Computed values

compound, case, functional, remark, total adsorption energy of the two co-adsorbed reactants (negative for exothermic adsorption) [eV], ΔE (separated reactants → separated products) [eV], E(separated products) − E(separated reactants) at the best site found [eV], energy change on forming the adsorbed products from the separated reactants [eV]
low-cristobalite SiO2(101) with 4.9 Si–CH3 per square nanometre, "etch step (*O)3Si(CH3) + HF(g) + H2O(g) → (*O)2SiF(CH3) + *OH + H2O(g) (HF breaking the Si-O back bond, with H2O as the proton's relay), 1.63 nm² cell", HSE06-D3(BJ)//r2SCAN+rVV10, not checked against measurements, -0.84, 0.62, -0.35, 0.47